Computed values

Crystal; Theory; Remark; Silicon-hydrogen distance in the activated complex (bond being broken) [Å]; Imaginary frequency of the transition state (magnitude, rigid slab) [cm^-1]; net QTAIM charge on the adsorbate in the transition state [e]; E_ZPE(TS) − E_ZPE(IS) [eV]
decomposition of the SiH adsorbate to H and Si adatoms on iridium (111); rev-vdW-DF2; the saddle is mainly another motion than the bond's breaking; 1.54; 741; 0.92; -0.05
the reaction SiH2CH3* → SiHCH3* + H* on Mo(110); rev-vdW-DF2; -; 1.91; 242; -0.56; -0.05